Calculated properties

hydroxylated m-HfO$_{2}$($\bar{1}$11) with terminal and bridging OH coverages of 2.3 and 2.3 nm⁻², surface O atom (bonded to H and Hf, and to B of the adsorbate; 0.2 Å above the adsorbate-free surface's top heavy atom) beside reacted B2H6 (rearranged), coverage 0.76 × 10¹⁴ cm⁻²
functional: PBEsol ΔSCF on r2SCAN+rVV10 geometries
remark: its lab check passed, but had no case like this; other products may be lower
core-level O 1s binding energy (from the vacuum level of the adsorbate-free surface, calibrated to one measured line): 538.42 eV
core-level O 1s binding-energy shift (relative to the substrate's own line): 3.07 eV

α-cristobalite SiO2(101) with 4.9 single silanols per nm², O atom (in BCl3HHfO2; bonded to H, B and Hf) of the adsorbed product of the step B-O-H* + HfCl4 → B-O-HfCl3* + HCl (earlier: BCl3 binds at O-H and loses Cl as HCl, then H2O replaces the grafted group's Cl with OH, releasing HCl (twice)), coverage 0.61 per nm²
functional: PBEsol ΔSCF on r2SCAN+rVV10 geometries
remark: its lab check passed, but had no case like this; the product may have lower forms
core-level O 1s binding energy (from the vacuum level of the adsorbate-free surface, calibrated to one measured line): 539.41 eV
core-level O 1s binding-energy shift (relative to the substrate's own line): 1.46 eV

bare a-Al$_{2}$O$_{3}$ surface, surface O atom (bonded to 2 Al, and to Si of the adsorbate; 0.1 Å above the adsorbate-free surface's top heavy atom) beside reacted SiH4 (split into SiH3 (on O) and H (on Al)), coverage 0.90 × 10¹⁴ cm⁻²
functional: HSE06 ΔSCF on r2SCAN+rVV10 geometries
remark: its lab check passed, but had no case like this; one small patch, and a learned potential made the glass; other products may be lower
core-level O 1s binding energy (from the vacuum level of the adsorbate-free surface, calibrated to one measured line): 537.92 eV
core-level O 1s binding-energy shift (relative to the substrate's own line): 1.09 eV

gaseous acetone, O atom (bonded to C), isolated molecule
functional: RPBE ΔSCF on r2SCAN+rVV10 geometries
core-level O 1s binding energy (from the vacuum level, calibrated to one measured line): 537.75 eV
core-level O 1s binding-energy shift (relative to O bonded to 2 H in gaseous H2O): -2.15 eV

bare NiSi (010) substrate (Pnma axes, b < a, c), O atom (bonded to N, and to Si of the surface) of intact adsorbed Co(CO)3(NO), coverage 0.89 × 10¹⁴ cm⁻²
functional: RPBE ΔSCF on r2SCAN+rVV10 geometries
remark: its lab check passed, but had no case like this; the thin slab distorts; the surface is metastable, as it has a lower form; partly dissociated, with a bond stretched by over 18%; a bond of the surface opens
core-level O 1s binding energy (from the Fermi level, calibrated to one measured line): 531.08 eV

Si$_{0.5}$Ge$_{0.5}$(100)(2×1) surface with one hydrogen atom bonded to each end of every dimer, O atom (in C4H9O; bonded to C, and to Si of the surface) of reacted butanal (turned into C4H9O (with H from the slab, on Si)), coverage 0.82 × 10¹⁴ cm⁻²
functional: PBEsol ΔSCF on r2SCAN+rVV10 geometries
remark: one random arrangement of the alloy; other products may be lower
core-level O 1s binding energy (from the vacuum level of the adsorbate-free surface, calibrated to one measured line): 536.27 eV

bare amorphous InGaZnO4, surface O atom (bonded to 2 Ga, and to In of the adsorbate; 0.4 Å below the adsorbate-free surface's top heavy atom) beside intact adsorbed InEt3, coverage 0.86 per nm²
functional: PBEsol ΔSCF on r2SCAN+rVV10 geometries
remark: its lab check passed, but had no case like this; one small patch, and a learned potential made the glass; at best metastable, as a reacted form is lower
core-level O 1s binding energy (from the vacuum level of the adsorbate-free surface, calibrated to one measured line): 536.54 eV
core-level O 1s binding-energy shift (relative to the substrate's own line): 0.46 eV

clean Mo(110) surface, O atom (bonded to S, and to Mo of the surface; one of 2 alike) of intact adsorbed MeSO3H, coverage 0.89 × 10¹⁴ cm⁻²
functional: RPBE ΔSCF on r2SCAN+rVV10 geometries
remark: its lab check passed, but had no case like this; at best metastable, as a reacted form is lower
core-level O 1s binding energy (from the Fermi level, calibrated to one measured line): 533.01 eV